Simulation summary

crystal, space group, functional, remark, mixing energy relative to Zn2As2O7 and Cd2As2O7 in the P-1 structure [meV/atom]
triclinic Cd3ZnAs4O14, No. 1, DFT (r2SCAN), doubtful: the cell and its end members may not have kept one structure, 0.532
ZnCdAs2O7, P1, DFT (r2SCAN), doubtful: the cell and its end members may not have kept one structure, -3.458